Computed values

## gaseous PCl2(SMe)⁺, doublet, cation of: dichloro(methanethiolato)phosphine
ωB97X-D3(BJ) results
shortest P-Cl distance (center to ligand): 1.955 Å
longest P-Cl distance (center to ligand): 1.967 Å
P-S distance: 2.017 Å
Cl-P-Cl angle: 110 degrees
smallest Cl-P-S angle: 107 degrees
largest Cl-P-S angle: 114 degrees

## gaseous PCl2Br⁻, doublet, anion of: bromodichlorophosphine
ωB97X-D3(BJ) results
shortest P-Cl distance (center to ligand): 2.062 Å
longest P-Cl distance (center to ligand): 2.269 Å
P-Br distance: 2.623 Å
smallest Br-P-Cl angle: 91 degrees
largest Br-P-Cl angle: 169 degrees
Cl-P-Cl angle: 93 degrees

## gaseous PCl2(NHMe)⁻, doublet, in loosely held pieces, anion of: dichloro(methylamino)phosphine
ωB97X-D3(BJ) results
shortest P-Cl distance: 2.132 Å
P-N distance: 1.632 Å

## gaseous PCl2(NMe2)
PBE0-D3(BJ) results
shortest P-Cl distance (centre to ligand): 2.067 Å
longest P-Cl distance (centre to ligand): 2.101 Å
P-N distance (centre to ligand): 1.656 Å
intrinsic atomic orbital charge on the central P: 0.80 e
Bader charge on the central P: 1.80 e